Formula  Symmetry  Case  Method  Remark  Highest-frequency Γ mode without LO–TO splitting [cm-1]
In7P2As3Sb2  R3m, rhombohedral  under uniaxial strain of -2.25% in the [1-100] direction, other dimensions fixed  r²SCAN  without LO-TO splitting  321